r²SCAN+rVV10 run on P42/mnm IrO2(100) on P-43m Cu3VS4(110) (remark: this method failed a lab check: work of separation) finished: separation work = 1.36 J m⁻²
r²SCAN with hybrid band edges run on amorphous B0.9Al0.1O1.5/Ge insulator-semiconductor interface (remark: a learned potential made the glass; this method failed its lab check) finished: ΔEc (B0.9Al0.1O1.5 relative to Ge) = 5.152 eV, ΔEv (hole barrier) = 4.262 eV
r2SCAN run on film of Tc3Mn on amorphous HfO2 (remark: a learned potential made the glass) finished: work function of the separated electrode = 4.269 eV, unrelaxed work of separation = 2.668 J m⁻²
r²SCAN+rVV10 run on MoO3(100) (Pnma) on top of HfO2(110) (Fm-3m) finished: separation work = 0.77 J m⁻², shortest distance across the interface = 2.21 Å, potential step due to the interface dipole = 1.05 eV
r²SCAN+rVV10 run on Ni3P(110) (I-4) on top of Cu2ZnSiTe4(001) (I-42m) finished: shortest distance across the interface = 2.33 Å, potential step due to the interface dipole = 0.71 eV
r²SCAN+rVV10 run on MgSiAs2(110) (I-42d)/AgAlSe2(110) (I-42d) heterojunction (remark: not checked against measurements) finished: valence-band edge of MgSiAs2 above that of AgAlSe2 = 0.44 eV, conduction-band edge of MgSiAs2 above that of AgAlSe2 = 0.11 eV
r²SCAN+rVV10 run on SrNb2O6(010) (P21/c) on top of CuAlSe2(110) (I-42d) finished: separation work = 0.71 J m⁻², shortest distance across the interface = 1.78 Å, potential step due to the interface dipole = -1.12 eV
r²SCAN with HSE06 band edges run on Nb/BeTe(110) (remark: this method failed a lab check: a barrier's change between two contacts on one III–V crystal; this method failed a lab check: a barrier's change between two nitrides or other such compounds on Si or Ge) finished: electron Schottky barrier = 1.27 eV, hole Schottky barrier = 1.14 eV